{"compound": "orthorhombic Ga2BN3", "space_group": "#44", "system": "at 5 gigapascals", "method": "r2SCAN meta-GGA", "directionally averaged hole effective mass (harmonic mean) [m_e]": 0.493}
{"compound": "trigonal Co2PtNi3", "space_group": "#156", "system": "-3.6% biaxial strain parallel to (0001)", "method": "EAM (force field)", "cell volume per atom [Å³/atom]": 11.1}
{"compound": "C4H6N2Te2Ge", "space_group": "Pmmn", "system": "at 4 GPa", "method": "rVV10", "cell volume per atom [Å³/atom]": 12.9}
{"compound": "AlTeF", "space_group": "P-1", "method": "PET-MAD-S 1.6+D3(BJ) (machine-learned potential)", "bulk modulus K [GPa]": 22}